Computed values

## ordered In0.25Ga0.75Sb [#38]
PET-OMat-S (machine-learned potential) results
lowest optical phonon at the zone centre (negative if imaginary): 30.72 cm⁻¹

## ordered Sc0.5In0.5N [#156]
r2SCAN meta-GGA results
lowest optical phonon at the zone centre (negative if imaginary): 127.1 cm⁻¹
mean electronic relative permittivity: 6.294

## 1T-TiS2, (0001) biaxial strain, ε∥ = +2%, ε⊥ = 0
rev-vdW-DF2 results
lowest optical phonon at the zone centre (negative if imaginary): 127.4 cm⁻¹

## 3R-MoS2, external pressure of 2 GPa
optB88-vdW results
lowest optical phonon at the zone centre (negative if imaginary): 279.4 cm⁻¹

## ZnN2H4S [#4]
DFT (PBEsol) results
lowest optical phonon at the zone centre (negative if imaginary): 72.92 cm⁻¹
mean electronic relative permittivity: 4.109
long-wavelength refractive index (mean over directions): 2.027

## fluorite-type CoSi2 [Fm-3m], -1.5% biaxial strain in the (001) plane
PET-OMAD-S (machine-learned potential) results
lowest optical phonon at the zone centre (negative if imaginary): 316.3 cm⁻¹

## RuNiGeSi [#6]
MACE-MPA-0 (machine-learned potential) results
lowest optical phonon at the zone centre (negative if imaginary): 108.5 cm⁻¹

## NaCu2 [#227]
DFT (PBEsol) results
lowest optical phonon at the zone centre (negative if imaginary): 122.0 cm⁻¹

## MoOs2Al [#225]
r2SCAN+rVV10 results
lowest optical phonon at the zone centre (negative if imaginary): 180.0 cm⁻¹

## WNiGe [#129]
MACE-MPA-0 (machine-learned potential) results
lowest optical phonon at the zone centre (negative if imaginary): 46.56 cm⁻¹

## D022 VAl3 [I4/mmm], +2.4% biaxial strain in the (001) plane
r2SCAN meta-GGA results
lowest optical phonon at the zone centre (negative if imaginary): 218.8 cm⁻¹

## NiCuSn2 [Pmma]
SevenNet-l3i5 (machine-learned potential) results
lowest optical phonon at the zone centre (negative if imaginary): 22.58 cm⁻¹

## ordered AlP0.25As0.75 [#160], (0001)-plane biaxial strain: +3%
DFT (PBEsol) results
lowest optical phonon at the zone centre (negative if imaginary): 60.37 cm⁻¹
mean electronic relative permittivity: 9.526
long-wavelength refractive index (mean over directions): 3.086

## Pt5Ge2Si3 [P4/mmm]
DFT (PBEsol) results
lowest optical phonon at the zone centre (negative if imaginary): -39.69 cm⁻¹

## ThGa2 [#191], (0001)-plane biaxial strain: -1.5%
r2SCAN meta-GGA results
lowest optical phonon at the zone centre (negative if imaginary): 26.78 cm⁻¹

## GeHf5N8 [#82]
DFT (PBE) results
lowest optical phonon at the zone centre (negative if imaginary): 65.69 cm⁻¹
mean electronic relative permittivity: 6.642
long-wavelength refractive index (mean over directions): 2.577

## CdSnSb2 [R3m]
PET-OMAD-S (machine-learned potential) results
lowest optical phonon at the zone centre (negative if imaginary): 30.86 cm⁻¹

## WSSe [#6], (001)-plane biaxial strain: -3.6%
PBE+D3(BJ) results
lowest optical phonon at the zone centre (negative if imaginary): 29.35 cm⁻¹

## wurtzite CdS [P63mc], +3% biaxial strain in the (0001) plane
Stillinger-Weber (force field) results
lowest optical phonon at the zone centre (negative if imaginary): 94.81 cm⁻¹

## BiSbSe3, 2D sheet, biaxial strain ε∥ = +2%
DFT-LDA results
lowest optical phonon at the zone centre (negative if imaginary): 48.38 cm⁻¹

## ZrVSi2 [#26]
MACE-MPA-0 (machine-learned potential) results
lowest optical phonon at the zone centre (negative if imaginary): 108.2 cm⁻¹

## cubic YSn3, under uniaxial strain of -1.2% in the [111] direction
DFT (PBEsol) results
lowest optical phonon at the zone centre (negative if imaginary): 75.74 cm⁻¹

## Li4NCl [R-3m]
DFT (PBEsol) results
lowest optical phonon at the zone centre (negative if imaginary): 138.2 cm⁻¹
mean electronic relative permittivity: 4.109

## SrAu2 [#191]
PBE+D3(BJ) results
lowest optical phonon at the zone centre (negative if imaginary): 51.58 cm⁻¹